Calculated properties

Q: What does LAK with a full core hole on r²SCAN geometries give for a hydroxyl's O at interstitial H (charge +1) in amorphous 1:1:2 indium-gallium-zinc oxide (remark: such values missed their lab check; a learned potential made the glass; some sites include a lasting rearrangement of the glass)?
A: The O K-edge absorption centroid shift relative to the same atom without the defect, averaged over 34 sites is 0.91 eV, the change in centroid energy of an atom's O K-edge absorption on introducing the defect, lowest of 34 sites is 0.33 eV, the O K-edge absorption centroid shift relative to the same atom without the defect, maximum over 34 sites is 1.35 eV, the 1σ(ΔE$_{centroid}$) for O K-edge absorption over 34 sites is 0.23 eV, the mean O K-edge XAS centroid shift for the 4 sites bonded to 1 Ga and 1 Zn, relative to the same atom in the defect-free structure is 0.82 eV and the mean O K-edge XAS centroid shift for the 7 sites bonded to 2 In and 1 Zn, relative to the same atom in the defect-free structure is 0.87 eV.

Task: estimate the r²SCAN with half a core hole result for the O atom (of those within 4 Å) whose 1s level changes most at an O vacancy (charge +2) in amorphous 1:2:1 indium-gallium-zinc oxide (remark: such values missed their lab check; a learned potential made the glass; some sites aren't minima in HSE06; some sites include a lasting rearrangement of the glass).
Answer: O K-edge absorption centroid shift relative to the same atom without the defect, averaged over 34 sites -0.17 eV, change in centroid energy of an atom's O K-edge absorption on introducing the defect, lowest of 34 sites -0.78 eV, O K-edge absorption centroid shift relative to the same atom without the defect, maximum over 34 sites 0.84 eV, 1σ(ΔE$_{centroid}$) for O K-edge absorption over 34 sites 0.31 eV, mean O K-edge XAS centroid shift for the 6 sites bonded to 2 Ga and 1 Zn, relative to the same atom in the defect-free structure -0.10 eV and mean O K-edge XAS centroid shift for the 3 sites bonded to 2 Ga and 2 Zn, relative to the same atom in the defect-free structure -0.46 eV

Q: What does r²SCAN with half a core hole give for the O atom (of those within 4 Å) whose 1s level changes most at an O vacancy (charge 0) in non-crystalline In$_{2}$O$_{3}$ (remark: such values missed their lab check; a learned potential made the glass; most sites may ionize in a larger cell; some sites aren't minima in HSE06; some sites include a lasting rearrangement of the glass)?
A: The O K-edge absorption centroid shift relative to the same atom without the defect, averaged over 21 sites is -0.17 eV, the change in centroid energy of an atom's O K-edge absorption on introducing the defect, lowest of 21 sites is -0.63 eV, the O K-edge absorption centroid shift relative to the same atom without the defect, maximum over 21 sites is 0.46 eV, the 1σ(ΔE$_{centroid}$) for O K-edge absorption over 21 sites is 0.25 eV, the average defect-induced shift in the spectral centroid of the O K edge, same atom with and without the defect, for the 8 absorbing sites bonded to 3 In is -0.16 eV and the average defect-induced shift in the spectral centroid of the O K edge, same atom with and without the defect, for the 13 absorbing sites bonded to 4 In is -0.17 eV.